First-principles data

LAK on r²SCAN geometries run on amorphous phase of InGaZnO4 (270 K/ps quench), O atom (bonded to 3 In and 1 Ga; 2.52 Å from the defect) at an O vacancy holding one H (charge +1; as H on metal; the missing O was bonded to 2 In, 1 Ga and 1 Zn; nearest metals In at 2.0 Å, Zn at 2.2 Å, In at 2.8 Å, Ga at 3.3 Å and Ga at 3.5 Å) (remark: such values missed their lab check; a learned potential made the glass; includes a lasting rearrangement of the glass) finished: quadrupole coupling C_Q of ¹⁷O = -2.09 MHz
r²SCAN+rVV10 run on (101)-oriented α-cristobalite SiO2 with a single-silanol surface concentration of 4.9 × 10¹⁴ cm⁻², F atom (in F5W; bonded to W; accepting an H bond from O; one of 5 alike) of the adsorbed product of the step O-H* + WF6 → O-WF5* + HF, coverage 0.61 per nm² (remark: the product may have lower forms) finished: bond length F-W = 1.86 Å, hydrogen-bond length from H to its acceptor (accepted from O) = 1.98 Å, height above the adsorbate-free surface's top heavy atom = 1.6 Å